First-principles data

* CuTa2O6 (Cmmm): rMS-RPBEl max. atomic spin moment m_s 0.682 μB